r²SCAN gives pyrochlore La2O7Sn2 an energy separation ΔE to the next valence band of 0.00 eV.

r²SCAN predicts that F6HoTl [R-3, No. 148] has an energy separation ΔE to the next valence band of 0.00 eV.

r²SCAN predicts that BaCd2O7Ti2 [Imm2, No. 44] has an energy separation ΔE to the next valence band of 0.63 eV.

r²SCAN predicts that rhombohedral FLaO has an energy separation ΔE to the next valence band of 0.61 eV.

r2SCAN+rVV10 gives BaCa2P2 [P-3m1] an energy separation ΔE to the next valence band of 0.00 eV.

r²SCAN predicts that Cs3Hg2F7 [I4/mmm] has an energy separation ΔE to the next valence band of 0.00 eV.

r2SCAN+rVV10 gives Ag2Te2O5 [Ima2] an energy separation ΔE to the next valence band of 0.29 eV.

r2SCAN+rVV10 predicts that Ba3GaAs3 [Pnma] has an energy separation ΔE to the next valence band of 0.00 eV.

r2SCAN+rVV10 gives CsErTe3Zn [Cmcm, No. 63] an energy separation ΔE to the next valence band of 0.11 eV.

r²SCAN predicts that F8SbY [P2_1/m, No. 11] has an energy separation ΔE to the next valence band of 0.00 eV.

r2SCAN+rVV10 gives SbNS2Cl6 [Immm] an energy separation ΔE to the next valence band of 0.07 eV.

r²SCAN gives F7K3Si [P4/mbm, No. 127] an energy separation ΔE to the next valence band of 0.00 eV.